First-principles data

Q: What does r2SCAN+D3(BJ)-ATM give for the neutral W vacancy in CuTi2W (space group P4/mmm, #123) (32-atom cell, chemical potentials of the pure elements)?
A: The defect formation energy is 2.1 eV.

Task: estimate the MACE-MPA-0+D3(BJ) (machine-learned potential) result for the neutral Al vacancy in AlGa2N4Sc (space group Amm2, #38) (32-atom cell, chemical potentials of the pure elements).
Answer: defect formation energy 8.1 eV

Q: What does r2SCAN+D3(BJ)-ATM give for a neutral Xe interstitial in Li2Cu2TeO6 (space group C2/m) (33-atom cell, from the pure elements) (remark: doubtful: it includes the strain energy of another functional's geometry)?
A: The defect formation energy is 6.5 eV.

Q: What does PBEsol give for neutral Ga on the Ag site in AgGaSc2 (space group Fm-3m, #225) (32-atom cell, chemical potentials of the pure elements)?
A: The defect formation energy is -0.6 eV.

Task: estimate the PET-MAD-S 1.6 (machine-learned potential) result for a neutral Hf-on-Nb antisite in HfTa2NbN4 (space group P3m1) (32-atom cell, from the pure elements).
Answer: defect formation energy -1.2 eV

Task: estimate the HSE06 result for neutral interstitial H in GaMg14Sn (space group Amm2, #38) (32-atom cell, chemical potentials of the pure elements) (remark: doubtful: it includes the strain energy of another functional's geometry).
Answer: defect formation energy 0.4 eV

Task: estimate the WC result for the neutral Sr vacancy in strontium hafnate (space group R-3, #148) (30-atom cell, chemical potentials of the pure elements) (remark: doubtful: it includes the strain energy of another functional's geometry).
Answer: defect formation energy 9.3 eV

Q: What does HSE06 give for the neutral Rb vacancy in C2O6RbTl (space group R-3, #148) (40-atom cell, chemical potentials of the pure elements) (remark: doubtful: it includes the strain energy of another functional's geometry)?
A: The defect formation energy is 5.9 eV.

Task: estimate the r2SCAN result for the neutral In self-interstitial in ClCu6InO8 (space group Fm-3m, #225) (32-atom cell, chemical potentials of the pure elements).
Answer: defect formation energy 0.1 eV

Task: estimate the rVV10 result for a neutral Zr vacancy in Zr2TaNbTe8 (space group P-3m1) (36-atom cell, from the pure elements).
Answer: defect formation energy 4.2 eV

Task: estimate the PBEsol result for neutral Pd on the Sr site in BaMgPdSr (space group R3m, #160) (28-atom cell, chemical potentials of the pure elements).
Answer: defect formation energy 0.7 eV

Q: What does PBEsol give for neutral Rb on the Au site in AuBi2K2Rb3 (space group R-3m, #166) (32-atom cell, chemical potentials of the pure elements)?
A: The defect formation energy is 1.7 eV.

Q: What does r2SCAN+rVV10 give for a neutral Y vacancy in YNi4As2 (space group P42/mnm) (28-atom cell, from the pure elements) (remark: doubtful: it includes the strain energy of another functional's geometry)?
A: The defect formation energy is 3.9 eV.

Task: estimate the r2SCAN result for the neutral Si vacancy (4-fold site) in NiRuSi2Ta2 (space group R3m, #160) (24-atom cell, chemical potentials of the pure elements).
Answer: defect formation energy 4.5 eV

Q: What does HSE06 give for a neutral Zr vacancy (next to 4 S and 2 Se) in a sheet of Zr3S2Se3Te (27-atom cell, from the pure elements)?
A: The defect formation energy is 6.4 eV.

Q: What does HSE06+D3(BJ) give for neutral Zr on the Sn site in Hf2Se10Sn2Zr (space group P-3m1, #164) (45-atom cell, chemical potentials of the pure elements) (remark: doubtful: it includes the strain energy of another functional's geometry)?
A: The defect formation energy is -2.6 eV.